Simulation summary

Formula; Space group; Theory; Result
AlInO3; Pnma, orthorhombic; DFT-HSE06; "theoretical least direct gap 4.13 eV; theoretical band gap with spin-orbit coupling 4.13 eV"
GeHfO6V; P2/c, monoclinic; r2SCAN+U; theoretical least direct gap 1.56 eV